Calculated properties

| Crystal | Symmetry | Case | Method | Remark | Result |
|---|---|---|---|---|---|
| Sn on Ga's site with added H near the interface of amorphous SiO2 on amorphous InGaZnO4 (model 2) | - | 6.3 Å into the amorphous InGaZnO4 from interface 1 | r2SCAN | one site in one model; binding against interstitial H probably comes from the glass's unlike sites, not an attraction; not checked against measurements | E<sub>b</sub>(H) referenced to H interstitial 5.0 Å inside a-InGaZnO<sub>4</sub>, bound > 0, E<sub>F</sub> = midgap of a-InGaZnO<sub>4</sub> 0.52 eV |
| rutile SnO<sub>2</sub> | - | Mn substitutional on Sn, ground-state configuration in each charge state | DD-r2SCAN | the supercell may bias an open shell's anisotropy; not checked against measurements | minimum principal component of the elastic dipole tensor for q = 0 (positive = expansive) -15.2 eV; P<sub>2</sub> (q = 0), elastic dipole tensor eigenvalue with P<sub>1</sub> ≤ P<sub>2</sub> ≤ P<sub>3</sub> (positive for expansion) -12.3 eV; largest principal value of the elastic dipole tensor in charge state 0 (positive for lattice expansion) -10.3 eV |
| AlN | P6<sub>3</sub>mc, #186 | Al primary knock-on atom (PKA), wurtzite (B4), 4-fold coordinated by N, 192-atom box at 0 K, initial momentum tilted about 3° from [11-20] and 33° from the bond vector toward a neighbor, with the Al atom 3.1 Å ahead lying 0.2 Å off the recoil axis | r2SCAN molecular dynamics | - | highest kinetic energy reached by any atom except the primary knock-on atom after a recoil of 35.7 eV 7.4 eV; highest kinetic energy reached by any atom except the primary knock-on atom after a recoil of 42.8 eV 9.0 eV; highest kinetic energy reached by any atom except the primary knock-on atom after a recoil of 51.4 eV 11.9 eV; highest kinetic energy reached by any atom except the primary knock-on atom after a recoil of 56.3 eV 13.6 eV; highest kinetic energy reached by any atom except the primary knock-on atom after a recoil of 61.6 eV 15.5 eV |
| 1L-GeS in the SnS-type phase | - | at -2% strain along the zigzag axis with the other axis held, uniform polarization reversal at fixed lattice | LDA | not checked against measurements | FE switching barrier height 81.93 meV per 4-atom cell |
| ScN | Fm-3m | coherent twin boundary through the anions on (111) | r2SCAN | - | expansion normal to the fault plane 0.145 Å |
| a 2-atom Ta cluster on bare cubic TaN(100), distorted | - | lowest form found, unreacted with the surface | PBEsol | the same calculation in r2SCAN+rVV10 missed its lab check; rests on an intact structure that is metastable against reacting with the surface; a soft, vacancy-free slab, unlike the real crystal | energy gain per atom on clustering of isolated adatoms (positive if clustering is favorable) 1.05 eV; E<sub>detach</sub> (one atom to an isolated adatom) 2.11 eV; energy per metal atom referenced to the bulk phase of the metal 2.14 eV; E<sub>b</sub> = (E<sub>slab</sub> + n E<sub>atom</sub> − E<sub>cluster</sub>/slab)/n 6.79 eV |
| Ir(111), with a quarter layer of O in fcc hollows (2×2) | - | O atom (in OH; bonded to H, and to 2 Ir of the surface; donating an H bond to O) of reacted H2O2 (split into 2 × OH (on Ir)), coverage 0.98 per nm² | RPBE ΔSCF on r2SCAN+rVV10 geometries | other products may be lower | E<sub>B</sub>(O 1s) (E<sub>F</sub> = 0, calibrated to one experimental line) 530.22 eV |
| methylated a-SiO<sub>2</sub> slab modeling SiOCH, bearing 2.8 Si-CH<sub>3</sub> groups and 1.4 OH groups per nm² | - | reaction CF3C2H4SH → C3H4F3S* + H* (by S-H scission, opening one of the surface's Si-O bonds), A = 1.45 nm² per cell | ωB97M-V//r2SCAN+rVV10 | not checked against measurements; one patch of a glass that a learned potential made; the slab may have a lower form | ΔE<sub>r</sub> for forming the adsorbed products from the non-interacting reactants 0.18 eV |
| reaction 2 Al(CH3)2Cl(g) + 1/2 [CoCl2]2(g) + H2(g) → Co(s) + 2 Al(CH3)Cl2(g) + 2 CH4(g) | - | - | RPBE//rev-vdW-DF2 | this method missed its lab check, putting depositions too far uphill | reaction energy (electronic) -3.75 eV; Gibbs reaction energy at 200 °C, all gases at 1 bar each -3.55 eV; Gibbs reaction energy at 300 °C, all gases at 1 bar each -3.55 eV; Gibbs reaction energy at 400 °C, all gases at 1 bar each -3.53 eV |
| a regular Si-Si bond near the interface of Si4O5N2 on Si(001) | - | 1.0 Å into the Si from interface 1, total charge +1, reaction: among the atoms of Si-H-Si, a step that breaks Si-H and Si-H and forms Si-Si and O-H | HISS + transition-state theory with a kT/h prefactor | one path at one site in one model; a more direct path may be much lower; not checked against measurements | log10 k<sub>f</sub> (k<sub>f</sub> in s⁻¹, ZPE-corrected) at 125 °C -14.3; log10 k<sub>f</sub> (k<sub>f</sub> in s⁻¹, ZPE-corrected) at 400 °C -3.0 |
| Zr_S point defect in suspended monolayer 1T-ZrS<sub>2</sub> | - | - | r2SCAN+rVV10 | depends on the cell's size; a carrier spreads over the cell; the same atoms are lower as another defect; not checked against measurements | formation energy when neutral (from hcp Zr and α-S) 4.26 eV; energy of formation when neutral, zirconium-rich environment 1.66 eV; energy of formation when neutral, sulfur-rich environment 9.45 eV |
| the gas-phase dissociative electron attachment e⁻ + CuCl(PMe3) → Cu(PMe3)⁻ (as loosely held pieces) + Cl | - | - | ωB97M-V//ωB97X-D3(BJ) | not checked against measurements | thermochemical threshold at 0 K 4.62 eV |
| amorphous In-Ga-Zn oxide (In:Ga:Zn = 2:2:1) | - | Zn atom (bonded to 4 O at 1.95 to 1.98 Å), defect-free, quenched sample 5 | r2SCAN | such values missed their lab check; a learned potential made the glass | ⁶⁷Zn quadrupolar coupling constant C_Q 11.4 MHz; electric-field-gradient (EFG) asymmetry η 0.66 |
| gaseous SiI3 | - | name: triiodosilyl radical | binary-encounter-Bethe (BEB) theory on Hartree-Fock orbitals with an ωB97M-V threshold | not checked against measurements | total ionisation cross section σ<sub>ion</sub> for 8 eV electrons 0.00154 Å²; total ionisation cross section σ<sub>ion</sub> for 10 eV electrons 0.350 Å²; total ionisation cross section σ<sub>ion</sub> for 12 eV electrons 1.98 Å²; total ionisation cross section σ<sub>ion</sub> for 15 eV electrons 5.59 Å²; total ionisation cross section σ<sub>ion</sub> for 20 eV electrons 10.5 Å²; total ionisation cross section σ<sub>ion</sub> for 30 eV electrons 15.7 Å² |
| Ir_3 on NH-terminated TiN(111), NH filling every site of the next N layer | - | without surface reaction | r2SCAN+rVV10 | this method missed its lab check; rests on an intact structure that is metastable against reacting with the surface; an idealized termination; the flat form isn't level | energy of the heaped or upright form less the flat-lying form -1.33 eV |
| H-terminated Si(110) (one H per top-layer Si atom) | - | aniline adsorbed, A = 1.25 nm² per cell | transition-state theory on ωB97M-V//r2SCAN+rVV10 | not checked against measurements | k<sub>B</sub> T² d ln k<sub>des</sub>/dT for molecular desorption at 250 °C 0.47 eV; lg(k<sub>des</sub>/s⁻¹), molecular desorption, T = 150 °C 10.9; lg(k<sub>des</sub>/s⁻¹), molecular desorption, T = 250 °C 12.0; lg(k<sub>des</sub>/s⁻¹), molecular desorption, T = 350 °C 12.7 |
| pair of neutral Rh and Cs atoms in vacuum | - | most stable electronic state found, E = 0 for the dissociated atoms | scalar-relativistic PBE0 | not checked against measurements | two-body interaction energy at 1.4 Å separation 41.91 eV; two-body interaction energy at 1.5 Å separation 25.61 eV; two-body interaction energy at 1.6 Å separation 15.11 eV; two-body interaction energy at 1.8 Å separation 4.055 eV; two-body interaction energy at 2 Å separation -0.141 eV; two-body interaction energy at 2.2 Å separation -1.347 eV |
| O-site N dopant in a-InGaZnO<sub>4</sub> (270 K/ps quench) | - | mean value over the sites | HSE06 | a learned potential made the glass; not checked against measurements, and a related check on crystals missed; a single hole may be bound too weakly | correlation energy U -0.14 eV |
| rutile TiO<sub>2</sub> | - | pair made of interstitial H and interstitial H, net charge 0, spin quantum number 1, approx. C1 local symmetry | DD-PBE0 on HSE06 geometries | - | total hydrogen spin population 0.00 electrons; total oxygen spin population 0.07 electrons; total titanium spin population 1.93 electrons |
| surface decomposition of CH<sub>3</sub>NCCH<sub>2</sub>* to CH<sub>2</sub>CNCH<sub>2</sub>* + H* on the Si termination of NiSi<sub>2</sub>(111) | - | - | harmonic transition-state theory on optB88-vdW//rev-vdW-DF2 | the same calculation in rev-vdW-DF2 missed its lab check on barriers | decadic logarithm of the forward rate coefficient in s⁻¹ at 200 °C 1.5; decadic logarithm of the forward rate coefficient in s⁻¹ at 300 °C 3.4; decadic logarithm of the forward rate coefficient in s⁻¹ at 400 °C 4.8; base-10 logarithm of the per-site reverse rate constant in s⁻¹ at 300 °C and unit coverages 8.9; log10 γ at 300 °C, γ = reaction probability per gas-surface collision 0.0 |
| a-InGaO (In:Ga = 1:1) | - | O atom (bonded to 2 In and 2 Ga; 2.69 Å from the defect) at an O vacancy (charge 0; the missing O was bonded to 1 In and 3 Ga; nearest metals In at 1.5 Å, Ga at 1.6 Å, Ga at 2.7 Å, Ga at 2.7 Å and Ga at 3.1 Å) | r2SCAN | such values missed their lab check; a learned potential made the glass; includes a lasting rearrangement of the glass | ¹⁷O QCC (C_Q) -3.06 MHz; electric-field-gradient (EFG) asymmetry η 0.52 |
| vapor-phase Si(CF<sub>3</sub>)Cl splitting into neutral SiCl and CF<sub>3</sub> fragments | - | - | ωB97M-V//ωB97X-D3(BJ) | not checked against measurements | BDE at 0 K 3.05 eV |
| an adlayer of (CH3)3CN on Mo(321) | - | 1.11 nm² cell | optB88-vdW//rev-vdW-DF2 | not checked against measurements; a forced packing, past saturation | integral formation energy per adsorbate at 5.4 nm⁻² coverage, vs. CH<sub>4</sub>(g), NH<sub>3</sub>(g) and H<sub>2</sub>(g) 2.14 eV |
| wurtzite-type AlN with Y substituting 25% of the cations in c-axis-oriented columns | - | σ = 0, Al<sub>36</sub>Y<sub>12</sub>N<sub>48</sub> supercell | PBEsol | the same calculation in r2SCAN+rVV10 missed its lab check | ε∞ (E ⊥ c) 5.47; ε<sub>zz</sub>^∞ (z ∥ c) 5.43 |